Calculated properties

Compound & Symmetry & System & Theory & Remark & Result \\
\hline
Ag8Cu & P-1 & (010) facet, 9.7 Å thin film & EAM (force field) & - & γ_surf 1.0 J m⁻² \\
Fe2Pt2Ni5 & C2/m & (100) surface, 12.0 Å film & r2SCAN+rVV10 & - & magnetic moment 1.2 μ_B/atom \\
Sc5Sn3 & P63/mcm & neutral H interstitial, 32-atom cell & LDA & - & density of states N(E) averaged over approximately E_F ± 0.4 eV 0.753 states/eV per atom \\
HgZnC4N4Se4 & P1 & neutral N interstitial, 28-atom cell & PBEsol & doubtful: it relaxed to a cell whose proportions differ from the given one's by over 8% & net μ_spin per cell 1 Bohr magnetons; maximum local spin moment 0.191 Bohr magnetons \\
CoI3 & R-3 & nanosheet, 1-layer & evGW0@r2SCAN & - & calculated smallest valence-to-conduction band gap at the same k-point 3.077 eV \\
4H-cadmium bromide & - & nanosheet, 4L & vdW-DF-cx & - & EA 4.4 eV \\
Li2TlI3 & P-4m2 & neutral native iodine interstitial (I_i), 48-atom supercell, referenced to the pure elements & r2SCAN+rVV10 & - & formation enthalpy 0.9 eV \\
Zr2Rh3Ni3 & Pmmm & - & BEEF-vdW & - & magnetic moment 0.2 μ_B/atom \\